| crystal | symmetry | functional | density of states within about 0.4 eV of the Fermi level [states/eV per atom] | shear modulus (Hill average) [GPa] | Young's modulus (Hill average) [GPa] | elastic constant C11 [GPa] | elastic constant C12 [GPa] | elastic constant C13 [GPa] |
|---|---|---|---|---|---|---|---|---|
| CoPd3Se6 | R-3 | DFT-PBEsol | 0.551 | 27.15 | 72.10 | 130.6 | 67.39 | 46.66 |